Calculated properties

At the r2SCAN level, Na2CaZnF6 in Fm-3m shows a calculated band gap of 4.87 eV. According to r2SCAN, Ba3OTe2 in P-3m1 has a calculated band gap of 1.65 eV. At the M06-SX level, Mg₂STe in R3m, no. 160 shows a calculated band gap of 2.43 eV. According to QSGW, BaAsH in P2₁/m, no. 11 has a calculated band gap of 1.77 eV. At the DD-r2SCANH+SOC level, PbSbO₂F in P2₁/m, no. 11 shows a calculated band gap of 4.55 eV. According to PBEsol0, Ba₄RhAsBrCl in P2/m, no. 10 (-1% uniaxial strain along [010]) has a calculated band gap of 1.86 eV. According to HISS, HfAu₄ in I4/m, no. 87 (+1% uniaxial strain along [001]) has a calculated band gap of 0.00 eV. According to HSE06, SrLi₂GeS₂Se₂ in C2, no. 5 (-1% biaxial strain in the (001) plane) has a calculated band gap of 2.62 eV. At the HSE06 level, InGa4P2Sb3 in I-4m2 (on the lattice of InGa4P2As3) (remark: doubtful: a control may not isolate what it is meant to, or may not be quite as described) shows a calculated band gap of 0.96 eV. According to HSE06, In₃BP₂As₂ in Amm2, no. 38 has a calculated band gap of 0.17 eV. According to HSE06, Zr4CdGa in I422 (+2% uniaxial strain along [110], other dimensions held) has a calculated band gap of 0.00 eV. According to evGW0@r2SCAN, NaMgAs in P4/nmm, no. 129 has a calculated band gap of 2.30 eV. According to AM05, ScTaN₂O in Pmc2₁, no. 26 has a calculated band gap of 1.35 eV. At the PBEsol+DMFT level, orthorhombic InVO₄ shows a calculated band gap of 3.88 eV. At the HISS level, MgTi₂W in P4/mmm, no. 123 shows a calculated band gap of 0.00 eV. At the HSE06 level, kesterite Cu₂ZnSnSe₄ shows a calculated band gap of 0.78 eV. In the lab, it shows a band gap of 1.0 eV (kesterite, approximate value). At the revM06 level, CaZrHf₂O₇ in C2, no. 5 (+2% biaxial strain in the (001) plane) shows a calculated band gap of 7.57 eV. According to r2SCAN, NaLaTe₂ in R3m, no. 160 has a calculated band gap of 1.79 eV. At the MS2 level, HfPtGa in P-6m2, no. 187 shows a calculated band gap of 0.00 eV. At the HSE06 level, NbPtAl₂ in P4/mmm, no. 123 (-1.5% uniaxial strain along [001]) shows a calculated band gap of 0.00 eV. According to CAM-B3LYP, TiSiO₄ in Cmmm, no. 65 has a calculated band gap of 5.87 eV. At the MS1 level, CsYIn₂Cl₆ in R3, no. 146 shows a calculated band gap of 3.92 eV. At the rSCAN level, RbMgTlF₄ in I4mm, no. 107 (on the lattice of KMgTlF4) shows a calculated band gap of 4.48 eV. At the HSE06 level, SnSTe in I212121 (-3% uniaxial strain along [100], other dimensions held) shows a calculated band gap of 1.76 eV. According to r2SCAN+D3(BJ)-ATM, Li₃Ag₂AuF₆ in C2/m, no. 12 has a calculated band gap of 2.13 eV. According to r2SCAN, Na₅H₄Cl in Immm, no. 71 has a calculated band gap of 4.48 eV. According to r2SCAN, D019 Fe₃Ga in P6₃/mmc, no. 194 (+1.6% uniaxial strain along [0001]) has a calculated band gap of 0.00 eV. According to PBEsol+DMFT, FeB in Cmcm, no. 63 (+2.4% biaxial strain in the (001) plane) has a calculated band gap of 0.00 eV. In the lab, unstrained FeB (Pnma) shows a band gap of 0 eV (a metal, no gap). According to GW (G0W0@r2SCAN), CdZnGeO₄ in Imma, no. 74 has a calculated band gap of 2.25 eV. According to r2SCAN, InGaAs₂ in R3m, no. 160 has a calculated band gap of 0.15 eV. Experiment gives Ga0.5In0.5As (alloy, F-43m) a band gap of 0.72 eV (polycrystal, 300 K, direct, n = 5e16 to 2.5e18 cm-3, photoconductivity). According to SCAN+rVV10, GaAlS3 in Cc has a calculated band gap of 2.75 eV. At the vdW-DF3-opt2 level, PbCdSTe in Cm, no. 8 shows a calculated band gap of 0.00 eV.